Computed values

[DFT-PBEsol] intermetallic PtCu6In [P-6m2], under an applied pressure of 5 GPa: volume = 12.6 Å³ per atom
[PET-OMAD-S (machine-learned potential)] silver lead tin oxide Ag2PbSnO4 [P-6m2], under an applied pressure of 12 GPa: volume = 14.9 Å³ per atom